At the r2SCAN, averaged at 300 K level, GeO2 (I-42d, tetragonal) shows an average hole effective mass of 5.334 m0. At the r2SCAN+rVV10, averaged at 300 K level, ReAlSi (C2/m, monoclinic) shows an average hole effective mass of 0.31 m0. At the r2SCAN+rVV10, averaged at 300 K level, CdZnSi2As4 (I-4, tetragonal) shows an average hole effective mass of 0.42 m0. According to r2SCAN+rVV10, averaged at 300 K, NaMn2SbSe (I4mm) has an average hole effective mass of 0.41 m0. According to a calculation of effective masses (r2SCAN on HSE06's structure, without spin-orbit coupling), Ga3O3(AsO4) (R3m, rhombohedral) has an average hole effective mass of 5.65 m0, an electron effective mass for density of states calculations of 0.30 m0, an electron effective mass in the lightest direction of 0.30 m0, a m*e along the heaviest axis of 0.31 m0, an energy of the next band above the CBM at the same k-point, relative to the CBM of 3.81 eV and a hole DOS mass of 11.62 m0. According to r2SCAN+rVV10, averaged at 300 K, Li10AuN3 (P-6m2) has an average hole effective mass of 1.55 m0. According to a calculation of effective masses (r2SCAN on HSE06's structure, without spin-orbit coupling), SnGe2O6 (C2/m) has an average hole effective mass of 3.32 m0, an electron effective mass for density of states calculations of 0.28 m0, an electron effective mass in the lightest direction of 0.24 m0, a m*e along the heaviest axis of 0.34 m0, an energy of the next band above the CBM at the same k-point, relative to the CBM of 2.95 eV and a hole DOS mass of 3.87 m0. According to a calculation of effective masses (r2SCAN on HSE06's structure, without spin-orbit coupling), CuGa3As2Se2 (P-4m2, tetragonal) has an average hole effective mass of 0.63 m0, an electron effective mass for density of states calculations of 0.05 m0, an electron effective mass in the lightest direction of 0.05 m0, a m*e along the heaviest axis of 0.07 m0, an energy of the next band above the CBM at the same k-point, relative to the CBM of 1.16 eV and a hole DOS mass of 1.44 m0. At the a calculation of effective masses (r2SCAN on HSE06's structure, without spin-orbit coupling) level, Hf2N2Se (P63/mmc) shows an average hole effective mass of 0.46 m0, an electron effective mass for density of states calculations of 0.72 m0, an electron effective mass in the lightest direction of 0.36 m0, a m*e along the heaviest axis of 0.72 m0, an energy of the next band above the CBM at the same k-point, relative to the CBM of 0.79 eV and a hole DOS mass of 0.47 m0. According to r2SCAN+rVV10, averaged at 300 K, Li2TeO3 (P21/c, monoclinic) has an average hole effective mass of 2.11 m0. According to r2SCAN+rVV10, averaged at 300 K, Rb2NaTlBr6 (Fm-3m, cubic) has an average hole effective mass of 1.84 m0. According to r2SCAN+D4, averaged at 300 K, WSe4 (Cm, monoclinic) has an average hole effective mass of 1.62 m0. At the r2SCAN+D4, averaged at 300 K level, BiSbI4Cl2 (Cm) shows an average hole effective mass of 1.23 m0. At the r2SCAN+D4, averaged at 300 K level, Sb4Br3 (P-3, trigonal) shows an average hole effective mass of 0.55 m0. According to r2SCAN+rVV10, averaged at 300 K, KTl4Se2I (I4/mcm, tetragonal) has an average hole effective mass of 0.26 m0. According to r2SCAN+rVV10, averaged at 300 K, Cd2SbI (P-4m2) has an average hole effective mass of 0.57 m0. At the a calculation of effective masses (r2SCAN on HSE06's structure, without spin-orbit coupling) level, LuCu2Se2I (R-3m) shows an average hole effective mass of 0.65 m0, an electron effective mass for density of states calculations of 0.986 m0, an electron effective mass in the lightest direction of 0.309 m0, a m*e along the heaviest axis of 0.546 m0, an energy of the next band above the CBM at the same k-point, relative to the CBM of 1.20 eV and a hole DOS mass of 1.229 m0. At the r2SCAN, averaged at 300 K level, infinite-layer SrFeO2 (P4/mmm) shows an average hole effective mass of 0.82 m0. According to r2SCAN, averaged at 300 K, Cu3Ga3Se4Br4 (P-4, tetragonal) has an average hole effective mass of 1.64 m0. At the a calculation of effective masses (r2SCAN on HSE06+D3's structure, without spin-orbit coupling) level, WMoTe4 (P-6m2, hexagonal) shows an average hole effective mass of 1.35 m0, an electron effective mass for density of states calculations of 1.42 m0, an electron effective mass in the lightest direction of 0.36 m0, a m*e along the heaviest axis of 0.49 m0, an energy of the next band above the CBM at the same k-point, relative to the CBM of 0.79 eV and a hole DOS mass of 1.45 m0. At the r2SCAN, averaged at 300 K level, MgSn(BO3)2 (R-3, rhombohedral) shows an average hole effective mass of 3.42 m0. According to r2SCAN, averaged at 300 K, WSeS (P-6m2) has an average hole effective mass of 0.75 m0. According to r2SCAN+rVV10, averaged at 300 K, CuMg2I2Br3 (P21/m) has an average hole effective mass of 1.14 m0. At the a calculation of effective masses (r2SCAN on HSE06's structure, without spin-orbit coupling) level, NaCuZrSe3 (Pnma, orthorhombic) shows an average hole effective mass of 0.92 m0, an electron effective mass for density of states calculations of 2.56 m0, an electron effective mass in the lightest direction of 0.37 m0, a m*e along the heaviest axis of 9.58 m0, an energy of the next band above the CBM at the same k-point, relative to the CBM of 0.17 eV and a hole DOS mass of 2.26 m0. At the r2SCAN, averaged at 300 K level, NaInO2 (R-3m, rhombohedral) shows an average hole effective mass of 2.94 m0. According to r2SCAN, averaged at 300 K, LiMgN (Pnma, orthorhombic) has an average hole effective mass of 1.54 m0. According to r2SCAN, averaged at 300 K, Li2Zn2SiTe5 (C2, monoclinic) has an average hole effective mass of 0.61 m0. According to r2SCAN+rVV10, averaged at 300 K, SbSCl (Pnma, orthorhombic) has an average hole effective mass of 0.83 m0. According to r2SCAN+rVV10, averaged at 300 K, CsInTe2 (I-4m2) has an average hole effective mass of 1.02 m0. In experiments on CuI (γ, F-43m), the hole mass is 1.4 m_e. At the r2SCAN, averaged at 300 K level, anti-litharge CuI shows an average hole effective mass of 0.77 m0. At the r2SCAN+rVV10, averaged at 300 K level, NaBeAs (P63/mmc) shows an average hole effective mass of 0.507 m0. According to r2SCAN, averaged at 300 K, Zn3WN4 (P-43m, cubic) has an average hole effective mass of 1.13 m0.